Computed values

Calculations on N2TiZn (P6_3mc) with r2SCAN yield a total magnetic moment per atom of 0.00 Bohr magnetons per atom.

With r2SCAN+U, we obtain for CuF6MnRb (P-1) (remark: the magnetic order is undecided) a total magnetic moment per atom of 0.33 Bohr magnetons per atom.

Calculations on CsPt4Si4 (I4/m) with r2SCAN yield a total magnetic moment per atom of 0.00 Bohr magnetons per atom.

Calculations on Rb2KCoF6 (Fm-3m) with r2SCAN yield a total magnetic moment per atom of 0.00 Bohr magnetons per atom.

With PBE, we obtain for Rh6Te (P4/mmm) a total magnetic moment per atom of 0.00 Bohr magnetons per atom.

Calculations on B8CaGd (Cmmm) with r2SCAN yield a total magnetic moment per atom of 0.00 Bohr magnetons per atom.

Calculations on NaSnTeI (P4/nmm) with r2SCAN+rVV10 yield a total magnetic moment per atom of 0.00 Bohr magnetons per atom.

Calculations on GeNaP (P6_3mc) with rev-vdW-DF2 yield a total magnetic moment per atom of 0.00 Bohr magnetons per atom.